r2SCAN+rVV10 with HSE06 band edges gives Fm-3m KCl(100) on Pnma LaAsTe(101) a valence band discontinuity ΔE_v (positive if higher in KCl) of -3.74 eV and a conduction band discontinuity ΔE_c (positive if higher in KCl) of 2.40 eV.
r2SCAN+rVV10 gives trigonal Si3N4(10-10)/WC(10-11) (remark: this method missed its lab check) an optical dielectric constant of the film along the surface normal of 4.07.
r2SCAN+rVV10 with HSE06 band edges gives Pmc21 ScAlN2(100) [wurtzite (11-20)] on Pnna BiNbO4(010) a valence band discontinuity ΔE_v (positive if higher in ScAlN2) of 1.97 eV and a conduction band discontinuity ΔE_c (positive if higher in ScAlN2) of 2.04 eV.
r2SCAN+rVV10 with HSE06 band edges predicts that a hexagonal YSi2(10-10) contact on Gd3BiO3(100) (remark: this method failed a lab check: a barrier's change between two metals on one substrate; 4f levels left out) has a Schottky barrier to the conduction band of 0.88 eV and a Schottky barrier to the valence band of -0.26 eV.
r2SCAN with HSE06 band edges predicts that Cr3Si on top of AlP(001) (remark: this method failed a lab check: a barrier's change between two contacts on one III–V crystal; this method failed a lab check: a barrier's change between two nitrides or other such compounds on Si or Ge) has a Schottky barrier to the conduction band of 0.58 eV and a Schottky barrier to the valence band of 1.68 eV.
r2SCAN+rVV10 predicts that a Pd(111) contact to ML Bi2Se3 (remark: the sheet didn't stay whole) has a work of separation without relaxation of 1.819 J/m2, an interlayer spacing at the contact of 2.119 angstrom, a work function Φ of the contact of 5.328 eV and a vacuum level with the sheet relative to that without it of -0.293 eV.
r2SCAN+rVV10 with HSE06 band edges predicts that a Ba2TiO4(10-1)/SrBi2O4(100) heterostructure has a valence band discontinuity ΔE_v (positive if higher in Ba2TiO4) of -0.70 eV and a conduction band discontinuity ΔE_c (positive if higher in Ba2TiO4) of 1.53 eV.
r2SCAN+rVV10 with HSE06 band edges predicts that P6/mmm SrPd5(0001) on P63/mmc Na3Sb(0001) (remark: this method failed a lab check: a barrier's change between two metals on one substrate) has a Schottky barrier to the conduction band of -0.24 eV and a Schottky barrier to the valence band of 1.13 eV.
r²SCAN gives Os3Ir on top of a-SiO2 (remark: a learned potential made the glass) an effective work function (EWF) of 4.694 eV, a work function Φ of the detached electrode of 4.914 eV and an ideal work of separation with unrelaxed surfaces of 1.044 J/m2.
r²SCAN predicts that AuZn on top of 6H-SiC(000-1) has an interfacial energy of 1.62 J/m2.
r2SCAN+rVV10 with HSE06 band edges gives Pm-3m RuAl(110) on F-43m BN(110) (remark: this method failed a lab check: a barrier's change between two metals on one substrate) a Schottky barrier to the conduction band of 3.32 eV and a Schottky barrier to the valence band of 2.48 eV.
r2SCAN+rVV10 with HSE06 band edges predicts that P21/m TiS3(001) on F-43m CuBr(110) has a valence band discontinuity ΔE_v (positive if higher in TiS3) of 0.09 eV and a conduction band discontinuity ΔE_c (positive if higher in TiS3) of -1.02 eV.